Simulation summary

Formula  System  Functional  Remark  Result
Si substituting for Al at the Σ3 (112)[1-10] symmetric tilt grain boundary in CsCl-type RhAl  one solute atom per 0.87 nm²  DFT-PBEsol  not checked against measurements  energy change on moving the solute from a substitutional site in bulk RhAl to the most stable segregation site -0.34 eV
aluminum substituted for rhodium at the coincidence interface of RhAl(110) and oxygen-terminated alpha-quartz SiO$_2$(0001)  substituting on the most open Rh site, one antisite atom per 1.25 nm², matched at 10:6 surface cells, rotated by 0°, SiO2 strained by 0.9% and -1.1%  DFT-r2SCAN  not checked against measurements; an idealized interface, with no sites tried inside the SiO2; the partner has distorted  solute binding energy relative to a substitutional site in bulk RhAl, negative if bound -5.65 eV